compound; system; method; remark; result
interfacial N occupying an Ge-or-Si site in the Ti5Si3(0001)/Si0.5Ge0.5(111) contact; 0.63×10¹⁴ per cm²; r2SCAN; "another sort of site lies lower; the contact is strongly strained; the reference site may not be converged; an idealized interface; this method failed its lab check"; "E_seg (relative to bulk Si0.5Ge0.5) -4.55 eV; E_seg (relative to bulk Ti5Si3) -3.57 eV"
a-Si0.6Ti0.4O2/4H-SiC; -; dielectric-dependent PBE0; a learned potential made the glass; calculated dielectric film band gap (E_g) 7.065 eV
CdI2/HfSe2 van der Waals heterostructure; -; r²SCAN+rVV10; -; "interface binding energy 11.29 meV/Å²; interlayer separation 3.631 Å; interface dipole barrier -0.091 eV"
SrO(001) covered by Hf(0001); -; r²SCAN+rVV10; this method failed its lab check; "ideal work of separation 1.20 J/m2; interfacial work of adhesion (bounded above by 2γ of the metal) 1.20 J/m2; Young's contact angle 117 deg"
In0.5Al0.5P/In0.5Ga0.5P(001) heterojunction with an interfacial As_P defect; 1.55×10¹⁴ per cm²; r2SCAN; -; "E_seg (relative to bulk In0.5Ga0.5P) 0.00 eV; E_seg (relative to bulk In0.5Al0.5P) -0.05 eV; partitioning energy (bulk In0.5Al0.5P minus bulk In0.5Ga0.5P) 0.05 eV; band offset shift (In0.5Al0.5P − In0.5Ga0.5P) 0.00 eV"
Fd-3m HfW2(100) on I-4 Cu2ZnSnS4(100); -; r²SCAN+rVV10 with HSE06 band edges; this method failed a lab check: a barrier's change between two metals on one substrate; "φ_Bn 0.35 eV; φ_Bp 0.98 eV"
Fm-3m ThN(100) on P6/mmm TaB2(0001); -; r²SCAN+rVV10; -; "ideal work of separation 3.40 J/m2; minimum atom–atom distance between film and substrate 2.74 Å; contact potential -3.96 eV"
Pm-3m PrCd(100) on P-3m1 CaZn2P2(10-11); -; r²SCAN+rVV10; this method failed a lab check: work of separation; ideal work of separation 1.68 J/m2
interface between ZrSi and Si(111), with interfacial Pt; -; r2SCAN; -; interfacial energy γ 0.45 J/m2
P6/mmm CoSn(20-21) on Pa-3 MgTe2(100); -; r²SCAN+rVV10; this method failed a lab check: work of separation; ideal work of separation 1.03 J/m2
interface between Zr3Au and SiGe(001); -; r2SCAN; -; interfacial energy γ -0.34 J/m2
TlAgTe(100)/MgSc2S4(100); -; r²SCAN+rVV10; -; "ideal work of separation 0.81 J/m2; minimum atom–atom distance between film and substrate 2.59 Å; potential step due to the interface dipole -1.61 eV"
interface between ScGa3 and GaN(10-10); -; r2SCAN; -; interfacial energy γ 0.37 J/m2
interface of In0.5625Al0.4375As0.875Sb0.125 with In0.8125Ga0.1875P0.6875Sb0.3125, coherently strained to (001)-oriented GaSb; -; HSE06 with spin–orbit coupling; -; "CBO (In0.8125Ga0.1875P0.6875Sb0.3125 − In0.5625Al0.4375As0.875Sb0.125) -0.077 eV; VBO (In0.5625Al0.4375As0.875Sb0.125 − In0.8125Ga0.1875P0.6875Sb0.3125) -0.157 eV; calculated band gap E_g of In0.5625Al0.4375As0.875Sb0.125 0.772 eV; calculated band gap E_g of In0.8125Ga0.1875P0.6875Sb0.3125 0.538 eV"
HfIr3(100)/LaMg2(100); -; r²SCAN+rVV10; -; "ideal work of separation 4.10 J/m2; minimum atom–atom distance between film and substrate 2.58 Å; contact potential 2.17 eV"
a-HfO2 with a largely disordered Al3Ni metal gate, interfacial oxygen 4.5 nm⁻²; -; r2SCAN; "a learned potential made the glass; this method failed its lab check"; EWF 3.337 eV
Cr3C2(001)/triclinic HfZrO4(101) [baddeleyite (-101)]; -; r²SCAN+rVV10; this method failed a lab check: work of separation; ideal work of separation 2.04 J/m2
interface between Pd3B and AlN(10-10); -; r2SCAN; -; interfacial energy γ 1.96 J/m2
VFeSb(110)/PbZrO3(001) junction; -; r²SCAN+rVV10 with HSE06 band edges; -; "VBO (VFeSb − PbZrO3) 2.44 eV; CBO (VFeSb − PbZrO3) 0.35 eV"
MgTi2O5(110)/Bi12GeO20(100) junction; -; r²SCAN+rVV10 with HSE06 band edges; -; VBO (MgTi2O5 − Bi12GeO20) -0.41 eV
interface between PdCoO2 and N-terminated diamond(111); -; r²SCAN with HSE06 band edges; this method failed its lab check; "φ_Bn 4.35 eV; φ_Bp 0.94 eV"
interface between V and AlGaN2(0001); -; r²SCAN with HSE06 band edges; this method failed its lab check; "φ_Bn 0.47 eV; φ_Bp 3.72 eV"
interface between V3Si and Cd2SeTe(001); -; r²SCAN with HSE06 band edges; "this method failed a lab check: a barrier's change between two contacts on one III–V crystal; this method failed a lab check: a barrier's change between two nitrides or other such compounds on Si or Ge"; "φ_Bn -0.14 eV; φ_Bp 1.24 eV"
interface between LaRh2 and 3C-SiC(110); -; r²SCAN with HSE06 band edges; this method failed its lab check; "φ_Bn 0.68 eV; φ_Bp 1.55 eV"